Computed values

formula  space group  functional  result
Ba2Eu3Si7  P-62m, no. 189  r²SCAN  states at the Fermi level per eV per atom of its element (Ba 5d) 0.39; states at the Fermi level per eV per atom of its element (Eu 5d) 0.45; states at the Fermi level per eV per atom of its element (Eu 4f) 0.48; states at the Fermi level per eV per atom of its element (Si 3p) 0.13
Sc3Ir  Cmcm  r²SCAN  states at the Fermi level per eV per atom of its element (Sc 3d) 0.94; states at the Fermi level per eV per atom of its element (Ir 5d) 0.20
YAg6Al2  P4/mmm, no. 123  r²SCAN  states at the Fermi level per eV per atom of its element (Y 4d) 1.10; states at the Fermi level per eV per atom of its element (Ag 4d) 0.054; states at the Fermi level per eV per atom of its element (Al 3p) 0.56
Fe5Al  C2/m  r²SCAN  states at the Fermi level per eV per atom of its element (Fe 3d) 0.45; states at the Fermi level per eV per atom of its element (Al 3p) 0.21
ZrFe6Al6  Immm, no. 71  r²SCAN  states at the Fermi level per eV per atom of its element (Zr 4d) 0.62; states at the Fermi level per eV per atom of its element (Fe 3d) 0.65; states at the Fermi level per eV per atom of its element (Al 3p) 0.15
MgAu3Zn2  Cmmm, no. 65  r²SCAN  states at the Fermi level per eV per atom of its element (Au 5d) 0.047; states at the Fermi level per eV per atom of its element (Zn 3d) 0.004
ScMgNi2  Fm-3m, no. 225  r²SCAN  states at the Fermi level per eV per atom of its element (Sc 3d) 0.80; states at the Fermi level per eV per atom of its element (Ni 3d) 0.53
La3Ag8Zn3  C2/m, no. 12  r²SCAN  states at the Fermi level per eV per atom of its element (La 5d) 1.28; states at the Fermi level per eV per atom of its element (La 4f) 0.13; states at the Fermi level per eV per atom of its element (Ag 4d) 0.045; states at the Fermi level per eV per atom of its element (Zn 3d) 0.007
Zn2GaAl5  Cmcm, no. 63  r²SCAN  states at the Fermi level per eV per atom of its element (Zn 3d) 0.012; states at the Fermi level per eV per atom of its element (Ga 4s) 0.080; states at the Fermi level per eV per atom of its element (Ga 4p) 0.30; states at the Fermi level per eV per atom of its element (Al 3p) 0.25
Ta4Mo3Cr  P4/mmm  r²SCAN  states at the Fermi level per eV per atom of its element (Ta 5d) 0.42; states at the Fermi level per eV per atom of its element (Mo 4d) 0.65; states at the Fermi level per eV per atom of its element (Cr 3d) 1.16
Mg6Zn2In  Immm, no. 71  r²SCAN  states at the Fermi level per eV per atom of its element (Zn 3d) 0.006; states at the Fermi level per eV per atom of its element (In 5s) 0.062; states at the Fermi level per eV per atom of its element (In 5p) 0.42
Dy5Ir4Si10  P4/mbm  r²SCAN  states at the Fermi level per eV per atom of its element (Dy 5d) 0.45; states at the Fermi level per eV per atom of its element (Ir 5d) 0.33; states at the Fermi level per eV per atom of its element (Si 3p) 0.23
MgCuAu2  P4/mmm  r²SCAN  states at the Fermi level per eV per atom of its element (Cu 3d) 0.11; states at the Fermi level per eV per atom of its element (Au 5d) 0.074
RbLiCmO3  Cmcm, no. 63  r²SCAN  states at the Fermi level per eV per atom of its element (Cm 6d) 0.015; states at the Fermi level per eV per atom of its element (Cm 5f) 0.60; states at the Fermi level per eV per atom of its element (O 2p) 0.26
C15 TmIr2  -  r²SCAN  states at the Fermi level per eV per atom of its element (Tm 5d) 0.43; states at the Fermi level per eV per atom of its element (Ir 5d) 0.53
Ca2Mg2NiAs3  P63/mmc  r²SCAN  states at the Fermi level per eV per atom of its element (Ca 3d) 0.11; states at the Fermi level per eV per atom of its element (Ni 3d) 1.50; states at the Fermi level per eV per atom of its element (As 4s) 0.005; states at the Fermi level per eV per atom of its element (As 4p) 0.20
LiLuCuAl  F-43m  r²SCAN  states at the Fermi level per eV per atom of its element (Lu 5d) 0.28; states at the Fermi level per eV per atom of its element (Lu 4f) 0.00; states at the Fermi level per eV per atom of its element (Cu 3d) 0.036; states at the Fermi level per eV per atom of its element (Al 3p) 0.077
B2 PuRu  -  r²SCAN  states at the Fermi level per eV per atom of its element (Pu 6d) 0.30; states at the Fermi level per eV per atom of its element (Pu 5f) 2.08; states at the Fermi level per eV per atom of its element (Ru 4d) 0.58
Hf2V3Mo  R-3m, no. 166  r²SCAN  states at the Fermi level per eV per atom of its element (Hf 5d) 1.05; states at the Fermi level per eV per atom of its element (V 3d) 1.39; states at the Fermi level per eV per atom of its element (Mo 4d) 0.30
CaLaMgAg  F-43m, no. 216  r²SCAN  states at the Fermi level per eV per atom of its element (Ca 3d) 0.34; states at the Fermi level per eV per atom of its element (La 5d) 1.20; states at the Fermi level per eV per atom of its element (La 4f) 0.11; states at the Fermi level per eV per atom of its element (Ag 4d) 0.044
BaYMn2O5  P4/mmm, no. 123  r²SCAN+U  states at the Fermi level per eV per atom of its element (Ba 5d) 0.002; states at the Fermi level per eV per atom of its element (Y 4d) 0.006; states at the Fermi level per eV per atom of its element (Mn 3d) 0.20; states at the Fermi level per eV per atom of its element (O 2p) 0.056
LaMg2Pd4Zn  R-3m  r²SCAN  states at the Fermi level per eV per atom of its element (La 5d) 1.18; states at the Fermi level per eV per atom of its element (La 4f) 0.12; states at the Fermi level per eV per atom of its element (Pd 4d) 0.17; states at the Fermi level per eV per atom of its element (Zn 3d) 0.008
TiPt2Au  P4/mmm, no. 123  r²SCAN  states at the Fermi level per eV per atom of its element (Ti 3d) 0.72; states at the Fermi level per eV per atom of its element (Pt 5d) 0.16; states at the Fermi level per eV per atom of its element (Au 5d) 0.039
YFe2Al3  Cmcm, no. 63  r²SCAN  states at the Fermi level per eV per atom of its element (Y 4d) 0.48; states at the Fermi level per eV per atom of its element (Fe 3d) 0.52; states at the Fermi level per eV per atom of its element (Al 3p) 0.16
YNbSn  P4/nmm, no. 129  r²SCAN  states at the Fermi level per eV per atom of its element (Y 4d) 0.44; states at the Fermi level per eV per atom of its element (Nb 4d) 0.59; states at the Fermi level per eV per atom of its element (Sn 5s) 0.005; states at the Fermi level per eV per atom of its element (Sn 5p) 0.12
Zn3Ta14S24  P1  r²SCAN  states at the Fermi level per eV per atom of its element (Zn 3d) 0.001; states at the Fermi level per eV per atom of its element (Ta 5d) 0.10; states at the Fermi level per eV per atom of its element (S 3p) 0.011
TiMo4Cr  C2/m  r²SCAN  states at the Fermi level per eV per atom of its element (Ti 3d) 0.63; states at the Fermi level per eV per atom of its element (Mo 4d) 0.36; states at the Fermi level per eV per atom of its element (Cr 3d) 0.61
Ba7Se5S  Cmcm, no. 63  r²SCAN+rVV10  states at the Fermi level per eV per atom of its element (Ba 5d) 0.47; states at the Fermi level per eV per atom of its element (Se 4p) 0.018; states at the Fermi level per eV per atom of its element (S 3p) 0.026
La2RhAg2  C2/m, no. 12  r²SCAN  states at the Fermi level per eV per atom of its element (La 5d) 0.80; states at the Fermi level per eV per atom of its element (La 4f) 0.070; states at the Fermi level per eV per atom of its element (Rh 4d) 0.25; states at the Fermi level per eV per atom of its element (Ag 4d) 0.037
Gd2TcGa6  Fm-3m, no. 225  r²SCAN  states at the Fermi level per eV per atom of its element (Gd 5d) 0.42; states at the Fermi level per eV per atom of its element (Gd 4f) 0.051; states at the Fermi level per eV per atom of its element (Tc 4d) 0.89; states at the Fermi level per eV per atom of its element (Ga 4s) 0.022; states at the Fermi level per eV per atom of its element (Ga 4p) 0.17
Zr4FeSi  P4/mcc, no. 124  r²SCAN  states at the Fermi level per eV per atom of its element (Zr 4d) 0.58; states at the Fermi level per eV per atom of its element (Fe 3d) 0.53; states at the Fermi level per eV per atom of its element (Si 3p) 0.13
ScNiAu2  I-4m2, no. 119  r²SCAN  states at the Fermi level per eV per atom of its element (Sc 3d) 0.43; states at the Fermi level per eV per atom of its element (Ni 3d) 0.28; states at the Fermi level per eV per atom of its element (Au 5d) 0.045